Compound & Symmetry & Case & Method & Result \\
\hline
Y$_{4}$Mg$_{3}$Rh$_{2}$ & P2/m, No. 10 & - & r2SCAN+rVV10 & bulk modulus 52 GPa \\
In$_{5}$As$_{3}$S$_{3}$ & Pmm2, No. 25 & temperature: 300 & hybrid DFT (HSE06) & lattice thermal conductivity in its best direction at 300 K by the Boltzmann equation in HSE06 8.67 W/(m K); mean lattice thermal conductivity with one isotope of each element at 300 K by the Boltzmann equation in HSE06 5.93 W/(m K); share of the heat-carrying phonons' scattering that is by four-phonon collisions at 300 K by the Boltzmann equation in HSE06 29.5 %; free path beyond which half of the heat is carried at 300 K by the Boltzmann equation in HSE06 138.2 nm; lattice thermal conductivity along a at 300 K by the Boltzmann equation in HSE06 8.67 W/(m K); lattice thermal conductivity along b at 300 K by the Boltzmann equation in HSE06 3.31 W/(m K) \\
Mg$_{2}$HgTe$_{3}$ & Imm2, No. 44 & - & DD-r2SCANH with spin-orbit coupling & calculated band gap 2.2 eV \\
Mg$_{2}$ZnAs$_{2}$ & P3m1, No. 156 & temperature: 300 & Boltzmann equation in the hybrid HSE06 & mean lattice thermal conductivity at 300 K by the Boltzmann equation in HSE06 1.73 W/(m K); lattice thermal conductivity in its worst direction at 300 K by the Boltzmann equation in HSE06 1.21 W/(m K); ratio of the best direction's lattice thermal conductivity to the worst's at 300 K by the Boltzmann equation in HSE06 1.64; mean width of the phonons, as a share of their frequency, at 300 K by the Boltzmann equation in HSE06 4.34 %; share of the lattice thermal conductivity that is tunnelling between modes at 300 K by the Boltzmann equation in HSE06 12.87 % \\
chalcopyrite CuAlS2 & I-42d & - & DFT (r2SCAN) & formation energy -1.0 eV/atom \\
B1 yttrium monotelluride & - & without spin polarization & r2SCAN+rVV10 & formation energy -1.5 eV/atom \\
TaSe$_{4}$ & C2/c, No. 15 & - & r2SCAN+rVV10 & formation energy -0.6 eV/atom \\
BaHgO$_{2}$ & R-3m, No. 166 & - & DFT (r2SCAN) & lattice thermal conductivity along a at 300 K by the Boltzmann equation in r2SCAN 5.91 W/(m K); lattice thermal conductivity along b at 300 K by the Boltzmann equation in r2SCAN 5.91 W/(m K); lattice thermal conductivity along c at 300 K by the Boltzmann equation in r2SCAN 9.87 W/(m K); free path beyond which half of the heat is carried at 300 K by the Boltzmann equation in r2SCAN 63.0 nm; mean lattice thermal conductivity with one isotope of each element at 300 K by the Boltzmann equation in r2SCAN 7.27 W/(m K); share of the heat-carrying phonons' scattering that is by four-phonon collisions at 300 K by the Boltzmann equation in r2SCAN 14.0 % \\